According to transition-state theory on r²SCAN+rVV10, tricarbonyl(2,3-dimethylbutadiene)ruthenium adsorbed on a full inhibitor layer of butanethiol (bound by BuSH → C4H9S* + ½ H2; 5.6 per nm²), less one molecule per cell, on bare TiN(100) (1.78 nm² cell, gas at 10 Pa) (remark: not checked against measurements; its electronic state is in doubt; the reference layer relaxed to a lower form; with estimated vibrations) has a common logarithm of the fraction of sites occupied by the intact molecule at equilibrium at 250 °C, disregarding reactions of -10.7.